Simulation summary

monoclinic ordered Ba₀.₅Ca₀.₅N₂ (C2) / PET-OMat-S (machine-learned potential) / formation energy -0.55 eV per atom